DFT (PBEsol) gives the neutral sulfur vacancy (V_S) in monoclinic Mg2SSe [No. 12] (biaxial ε_∥ = -2.4% in (11-20) ({110} in cubic indices), 72 atoms/cell) an average outward relaxation of the first-neighbor shell around the defect of -0.079 angstrom and a largest atomic shift in the host crystal of 0.129 angstrom.